First-principles data

r²SCAN run on rock salt ZrN, at 10 GPa finished: mean density of states in a window of roughly ±0.2 eV centred on EF = 0.314 states/eV per atom, average band velocity magnitude at EF = 10.70 10⁵ m/s
PBE+D3(BJ) run on ordered Hf0.5Zr0.5S2 in C2/m, No. 12, +1% biaxial strain in the (100) plane, other dimensions held (remark: doubtful) finished: electron band mass = 0.62 m0
GFN1-xTB (tight binding) run on gamma-CuI in F-43m, No. 216, -2.25% biaxial strain in the (111) plane, other dimensions held finished: hole effective mass (harmonic mean over directions) = 0.707 m0, strain energy = 12.17 meV/atom, ⟨σ∥⟩ (tension positive) = -3.063 GPa [measured: unstrained CuI (F-43m): hole mass 1.4 m_e (from emission band temperature shift, exciton-electron collision emission)]
PBEsol run on GaSb in Immm, No. 71 finished: mean density of states in a window of roughly ±0.2 eV centred on EF = 0.389 states/eV per atom, average band velocity magnitude at EF = 12.18 10⁵ m/s, energy relative to wurtzite = 122.2 meV/atom